crystal; space group; case; method; result
Sr3Cu2Fe2As4; P-3m1; Eu substituting for Sr (next to 6 As and 6 Cu), 1 in 9; HSE06; "DOS within ~0.4 eV of EF 0.130 states/eV per atom; spin polarization P close to the Fermi level -47.11 %; total spin moment per cell 30.67 μB; largest local magnetic moment (spin contribution) 6.974 μB"
Ti6IrGe2; P-62m; neutral Ti vacancy (14-fold site), 27-atom cell; HSE06; DOS within ~0.4 eV of EF 0.692 states/eV per atom
TaW2MoGe8; Pm; neutral Ge vacancy (site 5 of 8), 24-atom cell; r2SCAN; DOS within ~0.4 eV of EF 0.331 states/eV per atom
ScHfN2; P4/mmm; Zr on the Hf site, 1 in 8; r2SCAN; DOS within ~0.4 eV of EF 0.216 states/eV per atom